{"compound": "rhombohedral KTe3O6F", "space_group": "No. 148", "method": "DFT (r2SCAN)", "B0 [GPa]": 34}
{"compound": "Mn7GaN2", "space_group": "P4/mmm", "method": "DFT (r2SCAN)", "N 2p orbital occupancy per atom": 4.4, "occupied N 2p band center relative to the Fermi level [eV]": -6.56}
{"compound": "Ca2RuInN", "space_group": "P4/mmm", "method": "DFT (r2SCAN)", "N 2p orbital occupancy per atom": 4.3, "occupied N 2p band center relative to the Fermi level [eV]": -4.61}
{"compound": "tetragonal V2Al", "space_group": "No. 139", "method": "DFT (r2SCAN)", "second-order elastic constant C11 [GPa]": 190, "second-order elastic constant C12 [GPa]": 99.1, "second-order elastic constant C13 [GPa]": 80.8, "second-order elastic constant C33 [GPa]": 236, "second-order elastic constant C44 [GPa]": 120, "second-order elastic constant C66 [GPa]": 127}
{"compound": "monoclinic Ca2Ni2Al", "space_group": "No. 15", "method": "DFT (r2SCAN)", "hyperbolic bandwidth [eV]": 0.00, "mean imaginary dielectric constant ε₂ due to interband transitions at wavelengths of 800 to 2500 nm": 41}
{"compound": "monoclinic SrHfVO5", "space_group": "No. 15", "method": "r2SCAN+U", "conduction-band density-of-states effective mass [m₀]": 1.2, "effective density of states at the conduction band edge at 300 K [per cm³]": 3.5e+19, "splitting between the lowest CB and the next like-spin CB [eV]": 0.15, "energy distance to the bottom of the conduction band of opposite spin [eV]": 0.76, "hole effective mass mp* [m₀]": 3.8, "hole density-of-states effective mass [m₀]": 2.9}
{"compound": "C12H10Cl2N2Zn", "space_group": "P-1", "method": "r2SCAN+rVV10", "second-order elastic constant C24 [GPa]": 2.1, "second-order elastic constant C25 [GPa]": -2.7, "second-order elastic constant C26 [GPa]": 2.1, "second-order elastic constant C34 [GPa]": 0.0, "second-order elastic constant C35 [GPa]": -2.0, "second-order elastic constant C36 [GPa]": -1.6}
{"compound": "tetragonal ZrRh4Zn2Sn", "space_group": "No. 123", "method": "DFT (r2SCAN)", "mean imaginary dielectric constant ε₂ due to interband transitions at wavelengths of 800 to 2500 nm": 30}